Compound; Case; Theory; Remark; Change in the cell's dipole moment on adsorption (positive if its positive end points outward) [e Å]; Zero-point energy (ZPE) contribution to the adsorption energy [eV]; Harmonic adsorption entropy at 250 °C and 1 bar [J/(mol K)]
β-Si3N4(0001) with 6.0 OH and 6.0 NH per nm²; tetrakis(dimethylamido)molybdenum adsorbed, 1.50 nm² cell; r2SCAN+rVV10; the slab has a lower form; 0.84; 0.00; -189